Calculated properties

1. Bi diffusion in bulk fcc Ir: r2SCAN (remark: this method missed its lab check) migration energy of the Bi–vacancy pair on Ir sites 2.73 eV